Simulation summary

A C atom (bonded to 3 H and C; C-C 1.51 Å) of intact adsorbed iPrOH on bare bixbyite In2O3(111) (coverage 0.56 per nm²) was studied in r²SCAN+rVV10, where its shortest C–H bond length equals 1.09 Å, its maximum C–H bond length equals 1.10 Å and its height along the surface normal, measured from the adsorbate-free slab's topmost heavy atom equals 2.0 Å.
Within PBEsol on rescaled r²SCAN geometries, a F_i center in zirconium disilicide (ZrSi2) (space group No. 63) (in equilibrium with F2 at 1 bar, compound phases excluded) (remark: not checked against measurements) is found to have a log10 of the fluorine solubility (atoms per host atom) at 800 °C of -2.4.
Within PBEsol, randomly distributed P_Al substitutional defects in ruthenium aluminide (RuAl) (space group No. 221) (concentration 12% on the aluminum sublattice, 6.1 per 100 sites overall) is found to have a density of 8.20 g cm⁻³ and a volumetric strain with respect to the ideal crystal with an equal number of sites (error bar of at least 0.5 percentage points) of -1.3 %.
The band of the C-H stretch of CH3 bonded to Mo and Si (the lower in wavenumber of 2 such; 2 modes per cell) at the reacting site before the step Cl* + SiMe3* → SiMe3Cl (earlier: SiMe3Cl dissociates at its bond to Cl) on bare Mo(110) (1.1 nm² cell) was studied in rev-vdW-DF2, where its mean bond length ⟨r⟩ of the stretching bonds equals 1.138 Å.
Within r²SCAN+rVV10, rutile TiO2 with 1 Ti replaced by Sc and 1 interstitial lithium in a supercell of 16 formula units (lowest-energy configuration found, zero stress, space group P1) (remark: not checked against measurements; the rutile cell can't hold a distortion that may lower it) is found to have an effective coordination number (ECN) of scandium of 6, a largest deviation of Sc from its ideal lattice site of 0.10 Å, a largest deviation of O from its ideal lattice site of 0.24 Å, a mean distance between lithium and its coordinating neighbours of 1.936 Å, a minimum first-shell bond length R_min of Li of 1.817 Å and an effective coordination number (ECN) of lithium of 5.
a single Mo adatom on Ag(111) under 1.5% of biaxial compression was studied in transition-state theory on PBEsol with r²SCAN+rVV10's prefactor (remark: not checked against measurements; only a scale, as the barrier is under 3 kT), where its single-path hopping rate in the most favorable direction at 25 °C equals 3.1e+11 s⁻¹, its single-path hopping rate in the most favorable direction at 100 °C equals 4e+11 s⁻¹, its single-path hopping rate in the most favorable direction at 250 °C equals 5.4e+11 s⁻¹ and its single-path hopping rate in the most favorable direction at 400 °C equals 6.4e+11 s⁻¹.
W_1 on Zr(0001) was studied in PBEsol (remark: the same calculation in r2SCAN+rVV10 missed its lab check on barriers; functionals disagree on its spin), where its minimum activation energy for surface diffusion by hopping equals 0.382 eV and its adatom–surface atom exchange barrier, E_ex equals 0.321 eV.
Within harmonic transition-state theory on rev-vdW-DF2, the reaction PH2* → PH* + H* on Al-terminated Ni2Al3(10-11) (remark: this method missed its lab check on barriers) is found to have a log₁₀ of the forward rate constant k_f (s⁻¹) at 200 °C of 5.4, a log₁₀ of the forward rate constant k_f (s⁻¹) at 300 °C of 6.8, a log₁₀ of the forward rate constant k_f (s⁻¹) at 400 °C of 7.8 and a 300 °C reverse rate constant per site at unit coverages, log10(k/s⁻¹) of 2.4.
Si3Ge (space group P-4m2) in which Te replaces 0.521% of the Si atoms (1.9×10²⁰ cm⁻³) (ordered alloy, neutral dopants (periodic supercell), site neighbored by 2 Si and 2 Ge, pristine r2SCAN lattice, site symmetry mm2, spin-orbit coupling excluded) was studied in r²SCAN (remark: not checked against measurements; another form is close in energy, and other methods may prefer it), where its CBM weight on Te equals 1.7 % and its minority-spin CBM minus majority-spin CBM equals 0.001 eV.
The reaction Ge-O + HCl → Ge-Cl + H-O of one molecule with one Ge-O bond in amorphous GeO2 (mean over 3 typical bonds) was studied in rev-vdW-DF2 on r²SCAN+rVV10 geometries (remark: the same calculation in r2SCAN+rVV10 missed its lab check on reaction energies; a learned potential made the glass; at some sites the attacked bond doesn't fully break), where its net reaction energy E_rxn (reference: molecule in vacuum and empty glass matrix, negative values favorable) equals 0.45 eV.
Within r²SCAN, vacancy-assisted Bi migration in tantalum nitride (TaN) (space group No. 187) (substitutional on the N site, paired with V_N) (remark: not checked against measurements; a structure wasn't relaxed in its final electronic state) is found to have an E_b(solute–vacancy), with E_b > 0 for attraction of 0.57 eV.
Within r²SCAN, an In atom (bonded to 5 O; 3.66 Å from the defect) at an O vacancy holding one H (charge +1; as H on metal; the missing O was bonded to 3 In and 1 Zn; nearest metals In at 2.3 Å, In at 2.4 Å, In at 2.4 Å, Zn at 2.7 Å and In at 2.9 Å) in non-crystalline In-Zn oxide of metal composition In:Zn = 2:1 (remark: not checked against measurements; a learned potential made the glass; the structure isn't a minimum in HSE06; includes a lasting rearrangement of the glass; without the cell's charged background, about 0.2 eV higher per unit of positive charge; with the core hole its sign may differ) is found to have an In 1s XPS binding energy shift (initial-state approximation) referenced to the mean of all In sites in the defect-free film of -0.04 eV and an In 1s binding energy shift without final-state effects, relative to the same atom in the absence of the defect of -0.53 eV.
CC(O)CCO_ads on iridium (100) was studied in RPBE//rev-vdW-DF2 (remark: the same calculation in rev-vdW-DF2 missed its lab check), where its formation energy w.r.t. CH4(g) + H2O(g) + H2(g) equals 7.17 eV.
Within ωB97M-V//ωB97X-D3(BJ), the gas-phase dissociation Te(NH2)(NEt2)⁺ → Te(NEt2)⁺ + NH2 (remark: not checked against measurements; a ground state's spin is unsure; spin-contaminated; the ion is at best metastable) is found to have a reaction energy for dissociation at 0 K of 2.45 eV.
Within DD-r²SCAN, the (Li_Zn + N_O) complex in IGZO (InGaZnO4) (space group No. 10) (no cation disorder, O site with first shell of 2 Ga + 2 Zn at mean distance 2.03 Å, net spin moment 1 μB in charge state -1 and 0 μB in charge state -2) (remark: the pair isn't bound at some charges; such barriers missed their lab check, and real ones can be far lower) is found to have an electron capture barrier E_b (classical, CCD, initial charge state q = -1) of 0.18 eV, a Marcus barrier height for electron trapping at the defect with charge -1 of 0.18 eV, a height of the crossing point above the initial-state minimum in the configuration coordinate diagram, hole capture at q = -2 of 1.22 eV and a non-radiative hole-capture barrier by Marcus theory, starting from charge state -2 of 0.81 eV.
Within PBEsol, (Sc, P) co-doped anatase TiO2 (1 Sc_Ti + 1 P_Ti in 16 f.u.) (stress-free P1 structure, lowest-energy arrangement identified, parent anatase axes, a ≤ b) (remark: the same calculation in PBEsol on the r2SCAN+rVV10 structure missed its lab check) is found to have an ε_∞ along a of 6.56, an electronic dielectric constant ε_∞ along b of 6.07 and an optical dielectric constant along the c axis of 5.68.
The reaction NH3(g) + CH3* → NH2* + CH4(g) (exchange with a surface group; the molecule's H atom bonds to the surface group's C atom, and the rest of the molecule stays on the surface) at a surface Ga atom on biaxially strained (−3.0%) GaN(0001) with H termination outside the reaction site (fractional H surface coverage 0.75, Ga-H at a neighbouring site, slab supercell with 0.99 nm² surface area per side) was studied in HSE06-D3(BJ)//r²SCAN+rVV10 (remark: not checked against measurements), where its activation barrier from the adsorbed state equals 1.58 eV, its transition-state energy relative to the separated reactants equals -0.39 eV and its energy barrier of the reverse surface reaction, from adsorbed products equals 0.21 eV.
Within TASK on r²SCAN geometries, B-doped InGaZnO4 (R3m, 6.25% of Ga sites, 7.7×10²⁰ cm⁻³) (layered Ga/Zn ordering, periodically repeated neutral impurities of C_s symmetry, r2SCAN lattice of the pure host crystal, spin-orbit coupling not included) (remark: not checked against measurements; the valence band edge is ill-defined) is found to have a ΔE on doping of the lowest split VBM level of -0.155 eV, a spectral weight (SW) of the lowest of the levels split from the top of the valence band of 60 %, an energy shift upon doping of the second-lowest component of the split valence band maximum of 0.304 eV and a weight of the second-lowest split VBM level in the spectral function of 31 %.
A kink in a close-packed, triangular-microfaceted step of type B bounding the (111) terrace of copper (Cu) (space group No. 225) (from the unreconstructed (17 19 9) vicinal surface, kink spacing 11.4 Å, terrace width 7.3 Å) was studied in PBEsol (remark: the same calculation in r2SCAN+rVV10 missed its lab check; not converged with the slab's thickness or the k-mesh), where its estimated mean separation of thermally excited kinks (25 °C, independent-kink approximation) equals 47 nm and its estimated mean separation of thermally excited kinks (200 °C, independent-kink approximation) equals 5.5 nm.
Within DD-RSH-CAM, a vanadium dopant on a Ti site in ordered PbZr0.5Ti0.5O3 (space group No. 160) (remark: this charge state isn't settled) is found to have a nearest-neighbour V–O distance, charge state -3 of 1.98 Å and a distance of the V atom from the lattice site, charge -3 of 0.11 Å.
Within RPBE//rev-vdW-DF2, the dissociation of adsorbed SiHCl3 into adsorbed SiCl3 and adsorbed H on the Si-terminated (111) surface of CoSi2 precovered with 4.0 cyclopentadienyl (Cp) per nm² (slab area 1.49 × 10⁻¹⁴ cm² per cell) (remark: the layer has a lower arrangement that the search missed; the barrier may be too low, as DFT didn't follow the whole path) is found to have an energy of the activated complex relative to the reactant in the gas phase of 2.43 eV.
An O atom (neighbours Ga at 1.89 Å (which has 4 O), Ga at 1.94 Å (4 O), Ga at 2.00 Å (6 O), Zn at 2.26 Å (5 O)) in a-InGaZnO (In:Ga:Zn = 1:4:1) (melt-quench model no. 8, without defects) was studied in LAK ΔSCF on r²SCAN geometries (remark: not checked against measurements; a learned potential made the glass), where its O 1s BE shift vs. mean O BE of the defect-free film equals 0.21 eV.
Within harmonic transition-state theory on rev-vdW-DF2, *CH2C(O)CHCC + *O → *CHC(O)CHCC + *OH on Rh(100) (remark: this method missed its lab check on barriers; the barrier may be too low, as DFT didn't follow the whole path) is found to have a 200 °C forward rate constant per site at unit coverages, log10(k/s⁻¹) of -2.0, a 300 °C forward rate constant per site at unit coverages, log10(k/s⁻¹) of 0.4, a 400 °C forward rate constant per site at unit coverages, log10(k/s⁻¹) of 2.2 and a 300 °C reverse rate constant per site at unit coverages, log10(k/s⁻¹) of 3.8.
the first intermediate in the aqueous cleavage of the Si-Si bond of SiHF2-SiH3 (a cluster model of silicon) by HF2⁻ with NH4⁺ (3 further explicit waters, etchant at 1 mol/L, its parts already together, associative path; at this point: adduct) was studied in ωB97M-V/SMD//B3LYP-D4, where its Wiberg bond index of the Si–Si bond to the leaving group equals 0.92, its intrinsic atomic orbital (IAO) charge on the Si center equals 1.34 e and its intrinsic atomic orbital (IAO) charge of the departing silicon equals 0.28 e.
Within r²SCAN+rVV10, the etch step CH3Cl(g) → CH3 (on 1 Ge) + Cl (on 1 Si) (CH3Cl breaking its C-Cl bond) on bare Si0.5Ge0.5(100), with buckled dimers (p(2×2)) (1.22 nm² cell) (remark: its k-points omit Γ, so the gap may be too wide; one random arrangement of the alloy) is found to have a pre-reaction highest occupied energy level of the slab with respect to vacuum of -5.29 eV and an E_LUMO − E_vac of the slab before reaction of -4.72 eV.
Within LAK on r²SCAN geometries, an H atom (neighbours Ga at 1.55 Å (which has 4 O), Zn at 2.11 Å (4 O); nearest O at 2.28 and 2.48 Å) at interstitial H (charge -1; as H on metal; nearest metals Ga at 1.5 Å, Zn at 2.1 Å, Ga at 2.7 Å, Zn at 2.9 Å and Ga at 3.1 Å) in non-crystalline Ga-Zn oxide of metal composition Ga:Zn = 1:1 (remark: such values missed their lab check, which had only other elements; a learned potential made the glass; usually not the lowest form at this charge; includes a lasting rearrangement of the glass) is found to have a ²H quadrupole coupling C_Q (eQV_zz/h) of 0.091 MHz and an asymmetry parameter η of the electric field gradient tensor of 0.05.
hydroxyl-covered MgO(111) with a starting bridging OH coverage of 13.1 nm⁻², after ligand exchange of 3.3 OH per nm² for F (periodic surface cell, 0.92 nm² in area) was studied in r²SCAN+rVV10, where its mean net atomic charge (Bader) before modification, surface Mg that gains 1 added F neighbors equals 1.75 e, its q_Mg from Bader analysis, averaged over surface Mg with 1 bonded added F, after modification equals 1.75 e, its mean d(Mg–O) of intact back bonds, pre-modification, surface Mg receiving 1 added F equals 2.067 Å and its post-modification average Mg–O back-bond distance (unbroken bonds) at surface Mg sites with 1 added F equals 2.063 Å.
diffusion of the interstitial H in bulk Al3Sc was studied in RPBE+D4 (remark: the same calculation in r2SCAN missed its lab check), where its activation energy for migration equals 0.20 eV.
Within r²SCAN ΔSCF on r²SCAN+rVV10 geometries, a Ru atom (in O3Ru; bonded to 3 O, and to Al of the surface) of reacted RuO4 (split into O3Ru (on Al) and O (on Al)) on pristine Al(111) (adsorbed at an areal density of 0.91/nm²) (remark: not checked against measurements; other products may be lower; less sure for a transition metal in a compound) is found to have a XPS chemical shift of Ru 3d5/2 vs. Ru bonded to 4 O in RuO4(g) (adsorbate-free surface work function added) of -11.05 eV, a ruthenium 3d5/2 chemical shift (initial-state part, relative to ruthenium bonded to 4 O in RuO4 vapour, after adding the work function of the surface without adsorbates) of -6.74 eV and a final-state (FS) term of the Ru 3d5/2 CLS (ref. Ru bound to 4 O in RuO4 gas, adsorbate-free surface WF added) of -4.31 eV.
The etch step F(g) → F (on its neighbour Si), with the surface's Si-Si parted (the first reaction of F• near the Ge-Si back bond of (*Si)2(*SiF)GeF; Ge in place of the reacting Si atom) on dimer-reconstructed Si(100)-(2×1) surface with each dimer atom capped by one F (periodic surface cell, 1.18 nm² in area) was studied in r²SCAN+rVV10 (remark: not checked against measurements), where its ΔE from the separated reactants to the product equals -3.43 eV.
Within harmonic transition-state theory on rev-vdW-DF2, the reaction Mo((CH3)3CN)2(N(CH3)2)2* → Mo((CH3)3CN)(N(CH3)2)2* + (CH3)3CN* on Si-terminated tetragonal MoSi2(112) precovered with 19.4 Mo per nm² (1.65 nm² cell) (remark: this method missed its lab check on clean surfaces' barriers; only an estimate, as no saddle converged; may be too fast, as any rise to the separated fragments isn't counted) is found to have a reactive sticking coefficient at 300 °C (log10) of 0.0.
Within RPBE at r²SCAN's lattice, the (H_i + O_i) complex in cubic yttrium oxide (space group No. 206) (charge +1, C1 symmetry, local vibrational mode: the highest of 4, mainly a stretch of O-H) (remark: the structure may be metastable in r2SCAN; rough, as the stretch pulls hard on its neighbours) is found to have a harm. freq. of 3211 cm-1.